Q: What does N12 give for Hf substituting for Ca in Ca3InO in Pm-3m (1 in 21) (remark: doubtful: it includes the strain energy of another functional's geometry)?
A: The substitution energy is 0.36 eV.